{"formula": "AlCuCo", "sg": "I4mm", "xc": "revTPSS", "formation energy from the elements [eV atom⁻¹]": -0.20}